[r²SCAN] Ag₃Au₂Zn₄ (space group C2/m, monoclinic): free-carrier plasma frequency = 8.51 eV, root mean square (RMS) electron velocity on the Fermi surface = 13.3 ×10⁵ m/s, bulk resistivity × electron mean free path = 9.27 ×10⁻¹⁶ Ω m², minimum plasma frequency = 7.72 eV, largest intraband plasma frequency = 8.89 eV, product of bulk resistivity and mean free path (ρ_0λ) along the optimal axis = 8.62 ×10⁻¹⁶ Ω m²
[r²SCAN] MnFe₂ZnC (space group P4/mmm, tetragonal): volume per atom = 11.6 Å^3/atom
[r2SCAN+rVV10] InSb2Te4 (space group Cmcm): 5s orbital population per In atom (occupied states) = 1.5, normalized first moment of the occupied In 5s projected density of states about E_F = -4.55 eV, 5p orbital population per In atom (occupied states) = 1.6, 5s orbital population per Sb atom (occupied states) = 1.9, normalized first moment of the occupied Sb 5s projected density of states about E_F = -9.02 eV, 5p orbital population per Sb atom (occupied states) = 2.8
[r²SCAN] ZrNi₅P₂ (space group Immm, orthorhombic): B_0 = 206 GPa
[r²SCAN] BaY₂Ge₃O₁₀ (space group P2₁/m, monoclinic): E_hull = 2 meV per atom, crystal binding energy relative to isolated atoms = 5.89 eV atom⁻¹, calculated density = 4.93 g/cm³
[r2SCAN+rVV10] TlAgPb₂Cl₆ (space group R3, rhombohedral): 6s orbital population per Tl atom (occupied states) = 2.0, occupied Tl 6s band center relative to the valence band maximum = -3.21 eV, 6p orbital population per Tl atom (occupied states) = 0.7, 4d orbital population per Ag atom (occupied states) = 9.9, occupied Ag 4d band center relative to the valence band maximum = -1.30 eV, 6s orbital population per Pb atom (occupied states) = 2.0
[r2SCAN+rVV10] C₁₂H₂₁NO₂ (space group Cc, monoclinic): E_hull = 119 meV per atom, crystal binding energy relative to isolated atoms = 4.45 eV atom⁻¹, calculated density = 1.28 g/cm³
[HSE] Cs3Nd2HoTe6 (space group C2/m) (remark: 4f levels left out): calculated E_gap = 1.88 eV
[r²SCAN] W₂Si (space group I4/mcm, tetragonal): L* value = 77, a* value = 0.00, CIELAB b* = -1, metric chroma C*_ab = 1
[r2SCAN+rVV10] HgC₂NH₂I₂ (space group P1̄, triclinic): electric field gradient V_zz at N = -8.31 ×10²¹ V/m², asymmetry parameter η of the N EFG tensor = 0.47, N quadrupolar coupling constant C_Q (absolute value) = 4.10 MHz, highest N NQR frequency = 3.56 MHz
[r²SCAN] Sc2ZrRh5Si2 (space group P4/mbm): optical reflectivity R at 450 nm = 48 %, optical reflectivity R at 550 nm = 45 %, optical reflectivity R at 633 nm = 48 %, optical reflectivity R at 650 nm = 49 %
[r²SCAN] CrFeB (space group Pnma, orthorhombic): magnetic moment at the Cr site = 0.90 Bohr magnetons, magnetic moment at the Fe site = 1.98 Bohr magnetons, magnetic moment at the B site = -0.13 Bohr magnetons
[r²SCAN] Na3AgGe (space group Cmcm): closest Ag–Ge contact distance = 2.57 Å, distance between nearest sodium atoms = 3.00 Å, closest Na–Ge contact distance = 3.10 Å
[r²SCAN] FeRu5Ga4 (space group P4/mmm): g(E_F) = 0.85 per eV per atom
[r2SCAN+rVV10] Cs2Mg(SCN)4·2H2O (space group C2/c): m_e* at 7° from the (100) plane normal = 1.1 m₀, electron effective mass along [010] = 1.5 m₀, electron m* at 7° relative to the c axis = 12 m₀
[r2SCAN+U] SrMn₆O₁₂ (space group C2/m, monoclinic): Pugh ratio (K/G) = 2.38, P-wave velocity V_P = 6.58 km s⁻¹, v_t = 3.41 km s⁻¹, Debye velocity = 3.82 km s⁻¹, Debye temp. = 513 K, glass limit of κ_lat = 1.5 W/(m K)
[r2SCAN+rVV10] BaSr₂Ga₂ (space group Cmc2₁, orthorhombic): rigidity modulus = 9.3 GPa, tensile modulus = 23.9 GPa, Poisson coefficient = 0.29, calculated density = 3.95 g/cm³, bulk modulus = 18.0 GPa, universal elastic anisotropy index = 2.0
[r²SCAN] NdCo₉Si₂ (space group I4₁/amd, tetragonal): mean atoms-in-molecules (AIM) basin volume for Nd = 17.4 Å^3, mean atoms-in-molecules (AIM) basin volume for Co = 12.1 Å^3, mean atoms-in-molecules (AIM) basin volume for Si = 11.7 Å^3
[r²SCAN] LaNi₂Cu₂ (space group I4/mmm, tetragonal): average interband dielectric loss factor ε″ over the 800–2500 nm band = 34
[HSE] (ClO2)SbF6 (space group P2/c): calculated E_gap = 4.14 eV
[r²SCAN] ScRh₃Ga₂ (space group Cmmm, orthorhombic): average interband dielectric loss factor ε″ over the 800–2500 nm band = 26
[r2SCAN+rVV10] In₂ThBr₆ (space group C2/c, monoclinic): elastic tensor component C44 = 8.9 GPa, elastic tensor component C55 = 7.4 GPa, elastic tensor component C66 = 8.2 GPa, elastic tensor component C15 = 4.4 GPa, elastic tensor component C25 = -4.4 GPa, elastic tensor component C35 = -0.8 GPa
[r²SCAN] V₂Ni₆Cu (space group P4₂/mnm, tetragonal): g(E_F) = 0.88 per eV per atom
[r²SCAN] ZrCoNiGa (space group F4̄3m, cubic): volume per atom = 14.1 Å^3/atom
[r²SCAN] La₂YAlC (space group P4/mmm, tetragonal): B_0 = 64 GPa
[r²SCAN] Ag₂C₂O₅ (space group P1, triclinic): E_hull = 80 meV per atom, crystal binding energy relative to isolated atoms = 4.85 eV atom⁻¹, calculated density = 4.84 g/cm³
[r²SCAN] Ni₂RuPdAl₄ (space group R3̄m, rhombohedral): average Ni Bader charge = -1.21 e, average Ru Bader charge = -3.01 e, average Pd Bader charge = -2.24 e, average Al Bader charge = 1.92 e
[r²SCAN] Zr₃Mn₂Pd (space group P4/mmm, tetragonal): free-carrier plasma frequency = 4.84 eV, root mean square (RMS) electron velocity on the Fermi surface = 4.79 ×10⁵ m/s, bulk resistivity × electron mean free path = 10.7 ×10⁻¹⁶ Ω m², minimum plasma frequency = 4.57 eV, largest intraband plasma frequency = 4.97 eV, product of bulk resistivity and mean free path (ρ_0λ) along the optimal axis = 9.80 ×10⁻¹⁶ Ω m²
[r2SCAN+U] AlW₃O₈ (space group P1̄, triclinic): electron effective mass m* = 1.90 m₀
[r2SCAN+rVV10] orthorhombic BiSbSe₃ (space group Pnma, orthorhombic): ΔE_f = -0.36 eV atom⁻¹
[r²SCAN] Sc₃ZrIn₄ (space group Pmma, orthorhombic): 3d orbital population per Sc atom (occupied states) = 1.9, normalized first moment of the occupied Sc 3d projected density of states about E_F = -1.46 eV, 4d orbital population per Zr atom (occupied states) = 3.2, normalized first moment of the occupied Zr 4d projected density of states about E_F = -1.70 eV, 5s orbital population per In atom (occupied states) = 1.1, normalized first moment of the occupied In 5s projected density of states about E_F = -6.04 eV
[r²SCAN] LaNiAl₆ (space group P4/mmm, tetragonal): 3p orbital population per Al atom (occupied states) = 2.2, normalized first moment of the occupied Al 3p projected density of states about E_F = -3.39 eV